Calculated properties

KMn5Br12 [C2/m, #12]; r2SCAN+U+rVV10; states at the Fermi level per eV per atom of its element (Mn 3d) 0.21; states at the Fermi level per eV per atom of its element (Br 4p) 0.34
K2RhNp3O12 [P1]; r2SCAN+U; site moments (Rh) 0.50 μB
Na2PuGeS4 [P2/m, #10]; hybrid DFT (HSE06); calculated least direct gap 1.03 eV
Hf2Ni3Au [P4mm, #99]; DFT (r2SCAN); calculated band gap 0.0 eV
Cs2AmBr6 [P-3m1, #164]; r2SCAN+rVV10; quadrupole coupling size (Br) 136 MHz; highest NQR line (Br) 68.4 MHz
Y3Zn4In2 [C2/m]; DFT (r2SCAN); magnetisation 0.033 T; spin polarisation at Fermi level 14 %
TlY(CO3)2 [C2/c, #15]; DFT (r2SCAN); distance to the next valence band 0.28 eV
CsBa2YBr8 [P2/m, #10]; r2SCAN+rVV10; electron effective mass 1.80 electron masses